First-principles data

TiAuB (Cmcm) | r2SCAN | nearest neighbours (B–B): 1.76 Å | nearest neighbours (Ti–B): 2.33 Å | nearest neighbours (Au–B): 2.37 Å
triclinic ordered Sr₂In₀.₅Al₀.₅ (P1̄, no. 2) | r2SCAN | mean Bader charge (Sr): 1.17 e | mean Bader charge (In): -2.74 e | mean Bader charge (Al): -1.95 e
rhombohedral Y₂Ag₅Zn₁₂ (R3̄m, no. 166) | r2SCAN | energy of formation: -0.21 eV/atom
CsCrUO6(OH)·H2O (P21/c) | r2SCAN | electrons per atom (filled shells, U 5f): 2.6 | band centre from the valence band top (filled shells, U 5f): -1.58 eV | electrons per atom (filled shells, O 2p): 4.7 | band centre from the valence band top (filled shells, O 2p): -2.15 eV | electrons per atom (filled shells, H 1s): 0.3 | band centre from the valence band top (filled shells, H 1s): -5.69 eV
CsLa2CuTeSe3 (Cmcm) | r2SCAN+rVV10 | electrons per atom (filled shells, Cs 5p): 6.0 | band centre from the valence band top (filled shells, Cs 5p): -8.13 eV | electrons per atom (filled shells, La 5d): 1.9 | electrons per atom (filled shells, La 4f): 0.2 | band centre from the valence band top (filled shells, La 4f): -1.31 eV | electrons per atom (filled shells, Cu 3d): 9.8
triclinic C₁₈H₁₅ClN₂O₂S (P1̄, no. 2) | r2SCAN+rVV10 | mean electron mass: 7.00 m_e
triclinic Ba₄GeN₄ (P1̄, no. 2) | r2SCAN shifted to the HSE06 gap | calculated onset above band gap: 0.11 eV | onset of direct absorption at 10 per μm: 2.64 eV | direct absorption at 589 nm: 0.00 per μm | efficiency of an ideal solar cell 0.5 μm thick by direct absorption: 17.5 %
monoclinic TlCoZrSe₃ (P2₁/m, no. 11) | r2SCAN+rVV10 | net moment: 0.00 μB/atom